| Compound | Case | Method | Remark | ⁶⁷Zn quadrupole coupling constant (C_Q) [MHz] | Quadrupolar asymmetry parameter η<sub>Q</sub> |
|---|---|---|---|---|---|
| gallium zinc oxide (amorphous, 1 Ga per 2 Zn) | Zn atom (bonded to 5 O; 3.76 Å from the defect) at an O vacancy with one H 2.6 Å away (charge -1; as H on metal; the missing O was bonded to 4 Zn; the metals nearest to the vacant site are Zn at 1.5 Å, Zn at 1.6 Å, Zn at 1.8 Å, Zn at 2.1 Å and Zn at 3.5 Å) | r2SCAN | such values missed their lab check; a learned potential made the glass; metals trap two of the electrons, and in HSE06 such forms are almost never as stable as charge +1 | 17.5 | 0.11 |
| amorphous In-Ga-Zn oxide (In:Ga:Zn = 1:3:6) | Zn atom (bonded to 5 O; to 4 O without the defect; 3.89 Å from the defect) at an O vacancy holding two H (charge 0; as two H on metals; the missing O was bonded to 1 Ga and 3 Zn; nearest metals Ga at 1.6 Å, Zn at 2.1 Å, Zn at 2.2 Å, Zn at 2.7 Å and Zn at 3.4 Å) | r2SCAN | such values missed their lab check; a learned potential made the glass | -10.3 | 0.70 |
| amorphous In-Ga-Zn oxide (In:Ga:Zn = 2:1:3) | Zn atom (bonded to 4 O at 1.87 to 2.30 Å), defect-free, quenched sample 5 | r2SCAN | such values missed their lab check; a learned potential made the glass | 37.2 | 0.86 |
| gallium zinc oxide (amorphous, 1 Ga per 5 Zn) | Zn atom (bonded to 4 O at 1.93 to 1.99 Å) (the higher in coupling of 2 such), no defects, quench #4 | r2SCAN | such values missed their lab check; a learned potential made the glass | 22.1 | 0.30 |